Within r²SCAN molecular dynamics, the recoil ejection of Hf from the surface of hydroxylated monoclinic HfO2(001), with 7.6 bridging OH per nm² (kick along the outward normal to the Hf atom, which has 6 Hf-O bonds to the surface and lies 1.70 Å below the highest atom, 1.06 nm² cell at 0 K, one trajectory after a recoil of 12.63 eV, the departing fragment being the kicked atoms with any ligands that hung on them, less any that have broken away) (remark: may be off, as the trajectory didn't conserve energy well) is found to have a normal kinetic energy of the departing fragment at 199.25 fs of 0.91 eV, a normal kinetic energy of the departing fragment at 249.91 fs of 0.59 eV, a normal kinetic energy of the departing fragment at 318.91 fs of 0.39 eV, a normal kinetic energy of the departing fragment at 383.41 fs of 0.71 eV, a normal kinetic energy of the departing fragment at 449.41 fs of 0.43 eV and a normal kinetic energy of the departing fragment at 528.91 fs of 0.33 eV.